Calculated properties

According to harmonic transition-state theory on rev-vdW-DF2, RhCl(CO)2(ads) → Rh(CO)2(ads) + Cl(ads) on Rh(211) at a Si precoverage of 3.7 nm⁻² (1.07 nm² cell) (remark: this method missed its lab check on clean surfaces' barriers; no saddle, as the path falls straight to the products; may be too fast, as any rise to the separated fragments isn't counted) has a log10 of the reaction probability per collision from the gas (300 °C) of 0.0. According to r²SCAN+rVV10, polar o-HfO2 co-doped on the cation sublattice with Al (6.25%) and Nb (6.25%) ((001) film at -2% biaxial strain, one quasi-random Hf28Al2Nb2O64 cell, lowest unconstrained path found for polarization reversal in 32 formula units) (remark: not checked against measurements; the path passes a structure below both polar states) has a switching barrier of 31.0 meV per formula unit. At the RPBE on r²SCAN geometries level, vacancy-mediated Zn diffusion in cubic W [Pm-3n] (on W's site, paired with a vacancy of W) (remark: the same calculation in r2SCAN missed its lab check on differences between solutes) shows an activation energy of diffusion with equilibrium vacancies of 6.10 eV and an activation energy of diffusion at a fixed vacancy concentration of 2.64 eV. According to rev-vdW-DF2//r²SCAN+rVV10, the reaction O-Cu(hfac)* + HCOOH → O-Cu(O2CH)* + Hhfac (co-reactant's ligand exchange; following O-H* + Cu(hfac)2 → O-Cu(hfac)* + Hhfac; the grafted Cu is bonded to one O of the surface) on α-cristobalite SiO2(101) with 4.9 single silanols per nm² (1.63 nm² cell) (remark: not checked against measurements) has an adsorption energy before reaction (negative if bound) of -0.99 eV, a reaction energy (from the separated reactants to the separated products) of 0.82 eV, a reaction energy (from the separated reactants to the separated products, at the best site found) of 0.46 eV, a reaction energy (from the separated reactants to the adsorbed products, before desorption) of 0.00 eV and a desorption energy of the gaseous product of 0.82 eV. At the optB88-vdW on rev-vdW-DF2 geometries level, an ordered monolayer of the carboxylic acid C13H26O2 (R-COOH → RCOO* + H*, R = dodecyl, H* on a surface anion) on uncoated GaN(10-10) substrate (4.06 molecules per nm², 2 per cell) (remark: this kind of calculation missed its lab check; such changes were mostly too negative) shows a change in work function on coating (the step in the vacuum level, with no band bending) of -0.92 eV. According to ωB97M-V with measured sublimation enthalpies and rev-vdW-DF2's formation energy of the solid, the reaction Ti(C6H6)2(g) + 2 SiHCl3(g) → TiSi(s) + 2 C6H6(g) + SiCl4(g) + 2 HCl(g) (remark: this method missed its lab check) has a reaction enthalpy at 298 K of -0.85 eV. At the HSE level, the complex formed by substitutional Hf on the Al site and a missing Al atom (Hf_{Al}–v_{Al}) in wurtzite AlN [P63mc] (charge +1, spin 3/2, about Cs symmetry, nucleus: Al with 4 N at 1.85 to 1.89 Å, 3.82 Å from the atom with the most spin, mean of 2 alike) (remark: the ground state is unsure) shows a quadrupole coupling eQVzz/h of ²⁷Al of -5.93 MHz, a field-gradient asymmetry η of 0.34, a net spin on the atom (in its Voronoi cell) of 0.000 electrons, a net s spin on the atom (in its PAW sphere) of -0.003 electrons, a net p spin on the atom (in its PAW sphere) of -0.004 electrons and a net d spin on the atom (in its PAW sphere) of 0.004 electrons. At the r²SCAN on r²SCAN+rVV10 geometries level, the reaction W-O + NH3 → W-NH2 + H-O of one molecule with one W-O bond in amorphous WO3 (at one 1.94 Å bond picked for a low transition state, with the attacked W bonded to 5 O, and the leaving O to 2 W at an angle of 105° to the bond) (remark: not checked against measurements; a learned potential made the glass; other bonds change too; its cells are open ones, with large voids; the search is unsure in glasses with a metal; counted from a lower form of the glass) shows an energy of the molecule beside the bond before it reacts (relative to the free gas and the empty glass) of -1.62 eV.